First-principles data

Calculations on the point defect Ir_In in bixbyite In2O3 (charge +3, spin 3/2, on the In site with 6 O at a mean 2.18 Å, about S6 symmetry, nucleus: In with 6 O at 2.12 to 2.29 Å, 6.11 Å from the atom with the most spin, mean of 6 alike) with r2SCAN on HSE06 geometries yield a NQCC of ¹¹⁵In of 175 MHz and a Voronoi atomic spin population ρ of 0.000 electrons.